Computed values

Formula & Symmetry & Case & Theory & Remark & Result \\
\hline
the aqueous cleavage of the Ge-Si bond of Ge(SiH3)(OH)2-SiH3 (a cluster model of SiGe) by HF2⁻ & - & 6 further explicit waters, etchant at 1 mol/L, associative path & ωB97M-V/SMD//B3LYP-D4 & this method missed its lab check; ωB97M-V's barriers for Ge and SiGe are far above those from measured etch rates & largest free energy barrier at 25 °C measured from the reactants or any preceding minimum 140.1 kJ mol⁻¹; common logarithm of the transition-state theory (TST) rate per bond per second in 1 molar etchant at 25 °C -11.8; decimal logarithm of the second-order Eyring rate coefficient per bond in dm³ mol⁻¹ s⁻¹ at 25 °C and infinite dilution -11.8 \\
Al7BN8 & Cm & Sr at the B position, an ordered alloy & HSE06 & a charge may not be stable; not checked against measurements & luminescence band width at room temperature for capture of an electron by the defect with charge 0 0.62 eV \\
InP & F-43m & struck P lattice atom, bonded to 4 In, 144-atom cell at 0 K, kicked along [0.17 -1 0.01], 48° from pointing at a bonded neighbour, on a line that passes 1.7 Å from the In atom 4.6 Å ahead, one trajectory after a recoil of 15.7 eV & PBEsol on r2SCAN geometries & not checked against measurements & maximum potential energy along the trajectory relative to the perfect crystal 11.22 eV \\
luzonite-type Ga0.75Al0.25As & - & Sb at the As position, an ordered alloy & r2SCAN with HSE06 band edges & - & only thermodynamically stable charge state 0.00 e \\
wurtzite AlN & P63mc & Li on Al's site next to O on N's site, charge 0, spin 1/2, about Cs symmetry & HSE06 & - & total net spin on aluminum atoms 0.00 electrons; total net spin on lithium atoms 0.02 electrons; total net spin on nitrogen atoms 0.97 electrons; total net spin on oxygen atoms 0.00 electrons \\
NbAl3 & I4/mmm & vacancy-mediated migration of Be, on Al's site, paired with a vacancy of Al & r²SCAN & not checked against measurements; activation energies built on it missed their lab check & in-plane migration barrier, (001) plane 1.28 eV; upper bound on the 3D migration barrier 1.30 eV; maximum saddle-point energy of the dopant-moving jumps, with the lowest dopant–vacancy pair as zero 1.28 eV \\
indium zinc oxide (amorphous, 2 In per 1 Zn) & - & O atom (bonded to 3 In at 2.06 to 2.14 Å), defect-free, quenched sample 8 & r2SCAN with semicore states & such values missed their lab check; a learned potential made the glass & nuclear quadrupole coupling constant C_Q of ¹⁷O 4.92 MHz \\
monoclinic ZrO2 & P21/c & C on O's site next to Mg on Zr's site, charge -1, spin 1/2, on the O site with 3 Zr at a mean 2.09 Å, about C1 symmetry, nucleus: O with 3 Zr at 2.04 to 2.13 Å, 2.81 Å from the atom with the most spin & DD-PBE0 on HSE06 geometries & this charge is never the stable one; the sign means little, as η is near 1 & ¹⁷O quadrupole coupling constant 0.84 MHz \\
gas-phase protolysis Ir(acac)3 + HI → Ir(acac)2I + Hacac & - & Hacac: acetylacetone (enol), acac: acetylacetonate & r2SCAN-D4//ωB97X-D3(BJ) & the same calculation in ωB97M-V missed its lab check on activation energies & Δ‡H at 298 K (singlet PES, referenced to separated reactants) 89.3 kJ mol⁻¹ \\
amorphous Ga2O3 network & - & one N2 molecule, at one cell's bottleneck, in a ring of 6 Ga and 6 O atoms, centred 1.16 Å from the nearest atom of the undisturbed glass, closest contact N to O 2.31 Å, at the transition state & r2SCAN+rVV10 & a learned potential made the glass; bonds of the glass change; for the intact gas, which may also react with the glass; a lower path may be missing & harmonic wavenumber ν̃ of the highest-frequency guest mode in a rigid glass matrix 2380 cm⁻¹; 2nd highest harmonic frequency of the guest (host atoms fixed) 420 cm⁻¹; 3rd highest harmonic vibrational wavenumber of the guest in the rigid glass 270 cm⁻¹; 4th highest harmonic eigenfrequency of the guest with the glass immobilised 240 cm⁻¹; 5th highest harmonic eigenfrequency of the guest with the glass immobilised 180 cm⁻¹ \\
breaking of the Ga-O bond in a cluster model of Ga2O3, Ga(OH)F(H2O)-OGa(OH)2(H2O), by aqueous H2O2 along a pathway that preserves the latter's O-O bond & - & 3 further explicit waters, etchant at 1 mol/L, a path on which the metal first binds the new group & LC-ωPBE-D3(BJ)/SMD//B3LYP-D4 & this method missed its lab check; the change with temperature is unreliable; the metal has fewer neighbors than in many solids, so may react far more easily than its film; the metal may hold too few waters; ωB97M-V's barriers on metals are below measured ones; forms with a further bridge, which can be much lower, were left out & common logarithm of the transition-state theory (TST) rate per bond per second in 1 molar etchant at 80 °C 6.4 \\
amorphous indium gallium zinc oxide with an atomic ratio of In:Ga:Zn = 1:4:1 & - & Ga atom (bonded to 5 O at 1.84 to 2.23 Å), defect-free, quenched sample 8 & r2SCAN with semicore states & such values missed their lab check; a learned potential made the glass & ⁷¹Ga quadrupolar coupling constant C_Q -26.4 MHz \\